First-principles data

Formula & Symmetry & System & Method & Remark & Result \\
\hline
SiGe & I-4m2 & (001) biaxial strain, ε = -0.8% & GFN1-xTB (tight binding) & - & energy relative to the unstrained cell 1.142 meV/atom; mean in-plane stress, positive in tension -0.997 GPa \\
W4S7Se & P3m1 & (0001) biaxial strain, ε = +2.4% & GFN1-xTB (tight binding) & - & energy relative to the unstrained cell 13.87 meV/atom; mean in-plane stress, positive in tension 5.160 GPa \\
CdPbTe2 & R-3m & (0001) biaxial strain, ε = +0.5% & PET-OMat-S (machine-learned potential) & - & energy relative to the unstrained cell 0.308 meV/atom; mean in-plane stress, positive in tension 0.325 GPa \\
Na2Hf3Cl8 & R3m & +4.5% biaxial strain in the (11-20) plane, other dimensions held & MACE-MPA-0 (machine-learned potential) & - & energy relative to the unstrained cell 19.50 meV/atom; mean in-plane stress, positive in tension 2.424 GPa \\
NiTi & P4/nmm & (001) biaxial strain, ε = +2% & DFT-r2SCAN & doubtful: it includes the strain energy of another functional's geometry & energy relative to the unstrained cell 1.521 meV/atom \\
In7N2P3As2 & Cm & (010) biaxial strain, ε = -0.5% & GFN1-xTB (tight binding) & - & energy relative to the unstrained cell 0.330 meV/atom; mean in-plane stress, positive in tension -0.465 GPa \\
Pt3Zn3Sn2 & Pmm2 & -2% biaxial strain in the (010) plane & PET-MAD-S 1.6 (machine-learned potential) & - & energy relative to the unstrained cell 4.220 meV/atom; mean in-plane stress, positive in tension -1.852 GPa \\
GaIn4Sb5 & Imm2 & under +1.2% shear between [010] and [100] & PET-MAD-S 1.6 (machine-learned potential) & - & energy relative to the unstrained cell 0.200 meV/atom; shear stress 0.164 GPa \\
Na4TeO5 & P-1 & (001) biaxial strain, ε = +1.2% & MACE-MPA-0 (machine-learned potential) & - & energy relative to the unstrained cell 1.204 meV/atom; mean in-plane stress, positive in tension 1.191 GPa \\
Sn5SiGe6 & P31m & +2% biaxial strain in the (0001) plane, other dimensions held & PW91 & - & energy relative to the unstrained cell 8.246 meV/atom; mean in-plane stress, positive in tension 2.264 GPa \\
ZrTi3O8 & C222 & +1.6% biaxial strain in the (010) plane & PET-MAD-S 1.6+D3(BJ) (machine-learned potential) & - & energy relative to the unstrained cell 5.265 meV/atom; mean in-plane stress, positive in tension 4.374 GPa \\
SnGeSi2O8 & C2 & -1.5% biaxial strain in the (001) plane & DFT-r2SCAN & - & energy relative to the unstrained cell 0.847 meV/atom; mean in-plane stress, positive in tension -0.606 GPa \\
GeSi9 & R3m & (0001) biaxial strain, ε = -0.75% & Tersoff (force field) & - & energy relative to the unstrained cell 1.520 meV/atom; mean in-plane stress, positive in tension -1.614 GPa \\
NiPtW2 & Pmmm & (001) biaxial strain, ε = +1.5% & PET-OMat-S (machine-learned potential) & - & energy relative to the unstrained cell 10.86 meV/atom; mean in-plane stress, positive in tension 7.691 GPa \\
GeSi2O6 & C222 & uniaxially strained by +1.6% along [001] & DFT-PBE & - & energy relative to the unstrained cell 0.910 meV/atom; uniaxial stress, positive in tension 1.298 GPa \\
MgCaCl4 & C2/m & uniaxially strained by +2% along [010] & PET-OMAD-S+D3(BJ) (machine-learned potential) & - & energy relative to the unstrained cell 1.413 meV/atom; uniaxial stress, positive in tension 0.962 GPa \\
Ga6PAs2Sb3 & Pm & uniaxially strained by +1% along [010] & PET-OMat-S (machine-learned potential) & - & energy relative to the unstrained cell 0.655 meV/atom; uniaxial stress, positive in tension 0.799 GPa \\
Sn3Se4Te2 & P-3m1 & (0001) biaxial strain, ε = +1% & PBE+D3(BJ) & - & energy relative to the unstrained cell 1.363 meV/atom; mean in-plane stress, positive in tension 0.723 GPa \\
cubic BaF2 & - & uniaxially strained by +1.6% along [111] & PBE+D3 & - & energy relative to the unstrained cell 0.976 meV/atom; uniaxial stress, positive in tension 0.984 GPa \\
PdNi & P-3m1 & uniaxially strained by -1% along [11-20] & EAM (force field) & - & energy relative to the unstrained cell 0.631 meV/atom; uniaxial stress, positive in tension -1.573 GPa \\
Cu7Ni & C2/m & +2.4% biaxial strain parallel to (001), zero out-of-plane strain & PET-OMat-S (machine-learned potential) & - & energy relative to the unstrained cell 13.77 meV/atom; mean in-plane stress, positive in tension 7.336 GPa \\
SnSi5C6 & P3m1 & -0.8% biaxial strain in the (0001) plane & PET-OMat-S (machine-learned potential) & - & energy relative to the unstrained cell 2.211 meV/atom; mean in-plane stress, positive in tension -3.939 GPa \\
Zn2MgO3 & R3 & (0001) biaxial strain, ε = +0.8% & MACE-MPA-0 (machine-learned potential) & - & energy relative to the unstrained cell 1.014 meV/atom; mean in-plane stress, positive in tension 1.618 GPa \\
Fe2Mn & Fmmm & (010) biaxial strain, ε = -0.8% & PET-OMat-S (machine-learned potential) & - & energy relative to the unstrained cell 1.473 meV/atom; mean in-plane stress, positive in tension -2.723 GPa \\